At the PBEsol ΔSCF on r2SCAN+rVV10 geometries level, an F atom (bonded to Nb) of intact adsorbed NbF5 on OH-terminated α-cristobalite SiO2(101) bearing 4.9 single Si–OH groups per square nanometer (areal coverage of 0.61 per square nanometer) (remark: not checked against measurements) shows a F 1s BE shift from the 5-atom average of F bonded to Nb in gas-phase NbF5 of -0.77 eV.
At the PBEsol ΔSCF on r2SCAN+rVV10 geometries level, an F atom (bonded to Al of the surface) of the adsorbed product of the step WF6 → WF5* + F* on bare Al(111) surface (areal coverage of 0.91 per square nanometer) (remark: not checked against measurements; the product may have lower forms) shows a F 1s BE shift (after adding the work function of the surface without adsorbates, reference: F attached to W in WF6 vapor) of -5.48 eV.